{"compound": "potassium sodium niobate", "space_group": "R3m", "method": "SevenNet-l3i5 (machine-learned potential)", "remark": "doubtful: the cell and its end members may not have kept one structure", "mixing energy relative to KNbO₃ and NaNbO₃ in the R3m structure [meV per atom]": 2.417}